r2SCAN with HSE06 band edges predicts that a carbon substitutional on oxygen in triclinic SrWON2 (P1) (site 1a: 0.25 0.75 0.27) has a full width at half maximum of the emission band at room temperature for hole capture at charge -2 of 0.43 eV.

r2SCAN with HSE06 band edges gives a magnesium substitutional on holmium in M-type HoTaO4 a PL FWHM (300 K, electron capture, initial charge 0) of 0.71 eV.

r2SCAN with HSE06 band edges gives a gallium antisite on the lanthanum site in monoclinic La2GaN3 (C2/c) (site (0.24, 0.21, 0.85), multiplicity 8, Wyckoff letter f) a full width at half maximum of the emission band at room temperature for hole capture at charge -1 of 0.50 eV.

DFT-HSE06 predicts that a fluorine substitutional on sulfur in 3R-MoS2 (R3m) (site 3a: 0 0 0.42) has a PL FWHM (300 K, electron capture, initial charge +1) of 0.30 eV.

r2SCAN with HSE06 band edges gives an oxygen antisite on the fluorine site in cuspidine (Ca4Si2O7F2) (4e site (0.43, 0.51, 0.6)) a PL FWHM (300 K, electron capture, initial charge 0) of 0.75 eV.

r2SCAN with HSE06 band edges gives the chromium self-interstitial in monoclinic RbBiCr4O14 (P21/c) (remark: further charges may be stable) a PL FWHM (300 K, electron capture, initial charge +4) of 0.49 eV.

r2SCAN with HSE06 band edges predicts that a tungsten substitutional on tantalum in monoclinic SrLaMgTaO6 (Pc) has a full width at half maximum of the emission band at room temperature for hole capture at charge 0 of 0.68 eV.

r2SCAN with HSE06 band edges predicts that a vanadium substitutional on yttrium in rhombohedral La3YO6 (R-3) (site 3a: 0 0 0) has a PL FWHM (300 K, electron capture, initial charge +2) of 0.63 eV.